| Compound | System | Functional | Remark | Distance from C to the nearest host atom [Å] | Coordination number of C |
|---|---|---|---|---|---|
| additional C atom in a-Ti42C17N41 | mean over cells, at the most stable site | r²SCAN | a most stable site has a host atom moved to another place, and a lower one may have been missed; a learned potential made the glass | 1.35 | 5 |